Computed values

* reaction Rh(hfac)(CO)* → Rh(hfac)* + CO* on Rh(111), hfac: hexafluoroacetylacetonate: rev-vdW-DF2 rhodium-oxygen distance in the activated complex (bond being broken) 2.78 angstrom, imaginary frequency of the transition state (magnitude, rigid slab) 80 cm⁻¹, total net Bader charge of the adsorbed species in the TS geometry -0.77 e, ZPE correction to the forward barrier -0.04 eV